Simulation summary

HfNb2Sb (Cmcm) was studied in r2SCAN, where its DOS at the Fermi level equals 0.53 per eV per atom. Mg4Zn2In5 (P2/m) was studied in r2SCAN, where its DOS at the Fermi level equals 0.35 per eV per atom. Ca2MgNi4P3 (P-4m2) was studied in r2SCAN, where its DOS at the Fermi level equals 0.53 per eV per atom. La2Ni3RhAs4 (P-4m2) was studied in r2SCAN, where its DOS at the Fermi level equals 0.40 per eV per atom. Within r2SCAN, Ag6ZnSb (P4/mmm) is found to have a DOS at the Fermi level of 0.30 per eV per atom. SrMo6Se8 (R-3) was studied in r2SCAN, where its DOS at the Fermi level equals 0.57 per eV per atom. Within r2SCAN, Y2ScS3 (P-3m1) is found to have a DOS at the Fermi level of 0.48 per eV per atom. Within r2SCAN, Hf3ZrAs2P2 (P3m1) is found to have a DOS at the Fermi level of 0.24 per eV per atom.